Calculations on Na2 O2 Pt1 (Immm) with r²SCAN+rVV10 yield a theoretical density of 7.03 g/cc, an E_compound − E_competing phases of 59 meV/atom and a cohesive energy per atom of 4.01 eV atom⁻¹.

With DFT (r2SCAN), we obtain for Tl3O(NO2) (Pm) a theoretical density of 7.31 g/cc and a cohesive energy per atom of 3.30 eV atom⁻¹.

In the lab, B6.5C (alloy, R-3m) shows a density of 2.44 g/cm³ (X-ray). Calculations on rhombohedral B13C2 with DFT (r2SCAN) yield a theoretical density of 2.50 g/cc, an E_compound − E_competing phases of 1219 meV/atom, a cohesive energy per atom of 5.25 eV atom⁻¹ and an electronic DOS g(E_F) of 0.15 per eV per atom.

With DFT (r2SCAN), we obtain for Co1 Ni1 Pt6 (Fm-3m) a theoretical density of 18.57 g/cc, a cohesive energy per atom of 5.54 eV atom⁻¹ and an electronic DOS g(E_F) of 1.02 per eV per atom.

Calculations on LaSc2Al6 (I41/amd) with DFT (PBE) yield a theoretical density of 3.64 g/cc, an E_compound − E_competing phases of 44 meV/atom, a cohesive energy per atom of 4.12 eV atom⁻¹ and an electronic DOS g(E_F) of 0.80 per eV per atom.

With r²SCAN+U, we obtain for Fe5 Na1 O8 (Pmna) a theoretical density of 4.74 g/cc and an E_compound − E_competing phases of 13 meV/atom.

When SbAs (hexagonal, R-3m) is measured, the density is 6 g/cm³ (298 K). Calculations on SbAs (antimony arsenide) (Fm-3m) with DFT (PBE) yield a theoretical density of 6.53 g/cc, a cohesive energy per atom of 2.77 eV atom⁻¹ and an electronic DOS g(E_F) of 0.37 per eV per atom.

Calculations on S3 Sc1 Th1 (Cmcm) with DFT (r2SCAN) yield a theoretical density of 5.77 g/cc, an E_compound − E_competing phases of 17 meV/atom, a cohesive energy per atom of 6.01 eV atom⁻¹ and an electronic DOS g(E_F) of 0.29 per eV per atom.

Calculations on KVF6 (potassium hexafluorovanadate(V)) (R-3m) with DFT (PBE) yield a theoretical density of 2.68 g/cc, an E_compound − E_competing phases of 6 meV/atom and a cohesive energy per atom of 4.52 eV atom⁻¹.

With DFT (r2SCAN), we obtain for P1 Sr1 (P-62m) a theoretical density of 3.46 g/cc, an E_compound − E_competing phases of -26 meV/atom and a cohesive energy per atom of 3.84 eV atom⁻¹.

Calculations on Cr5 Li1 Se8 (C2/m) with DFT (r2SCAN) yield a theoretical density of 5.22 g/cc, an E_compound − E_competing phases of 42 meV/atom and a cohesive energy per atom of 3.68 eV atom⁻¹.

Calculations on Ga1 Ir1 Zn1 (Fdd2) with DFT (r2SCAN) yield a theoretical density of 13.01 g/cc, a cohesive energy per atom of 4.21 eV atom⁻¹ and an electronic DOS g(E_F) of 0.095 per eV per atom.